Simulation summary

At the r²SCAN+rVV10 level, CsCuIBr6 [P1] shows a field gradient Vzz (Cs) of -5.17 ×10²¹ V/m², a field gradient's asymmetry (Cs) of 0.40, a quadrupole coupling size (Cs) of 0.429 MHz, a highest NQR line (Cs) of 0.090 MHz, a field gradient Vzz (Cu) of -11.5 ×10²¹ V/m² and a field gradient's asymmetry (Cu) of 0.43.